First-principles data

compound; space group; theory; result
orthorhombic NbTe2; Fmm2; r2SCAN+rVV10; "ħω_p 1.56 eV; rms band velocity at the Fermi level 2.58 ×10⁵ m/s; ρλ 56.1 ×10⁻¹⁶ Ω m²; smallest principal plasma frequency 0.94 eV; maximum plasma energy ħω_p 1.82 eV; resistivity × MFP along the best axis 39.7 ×10⁻¹⁶ Ω m²"
tetragonal TmCr2Si2; I4/mmm; r²SCAN; "unscreened free-carrier plasma energy ħω_p 3.11 eV; minimum unscreened plasma energy over polarizations 2.66 eV; lowest plasmon energy ħω_pl 17.78 eV; opaque-surface solar absorptance α_sol 51 %; luminous transmittance of a 10 nm thick film 24 %; spectral extent of optical hyperbolicity 0.00 eV"